Simulation summary

freestanding (-111)-oriented monoclinic Hf0.5Zr0.5O2 (P21/c) thin film with a thickness of 6 cation layers, Hf and Zr in alternate planes, with 2 H2O taken up on each face, doped with 1 Si for Hf per 44 Å² cell, dopants in the outermost cation layer at the face with the higher vacuum level before doping by r2SCAN+rVV10 (remark: this method missed its lab check; includes a lasting rearrangement of the host) -> segregation energy relative to the film center (negative = favorable) -1.345 eV per Si